Simulation summary

Task: estimate the r2SCAN+rVV10 result for a wurtzite-type AlN(0001) capacitor with Si-terminated NiSi2(111) electrodes at zero bias (8 cation planes thick, fluorite-type NiSi2 strained to fit the film, abrupt single-domain model, at the interface that the polarization points away from) (remark: not checked against measurements; the electrode is strained by up to 5.8%; an electrode reconstructed).
Answer: areal density of contacts between nitrogen in the film and silicon in the electrode 9.0 per nm², smallest interatomic separation between film-side N and electrode-side Si 1.84 Å, average N(film)–Si(electrode) contact distance 1.85 Å, areal density of contacts between nitrogen in the film and nickel in the electrode 3.0 per nm², smallest interatomic separation between film-side N and electrode-side Ni 1.99 Å and average N(film)–Ni(electrode) contact distance 1.99 Å

Q: What does r2SCAN+rVV10 give for a wurtzite-type AlN(0001) capacitor with Si-terminated CoSi2(001) electrodes at zero bias (8 cation planes thick, fluorite-type CoSi2 strained to fit the film, abrupt single-domain model, at the interface that the polarization points away from) (remark: not checked against measurements; an electrode reconstructed)?
A: The areal density of contacts between nitrogen in the film and silicon in the electrode is 12.0 per nm², the smallest interatomic separation between film-side N and electrode-side Si is 1.86 Å and the average N(film)–Si(electrode) contact distance is 1.90 Å.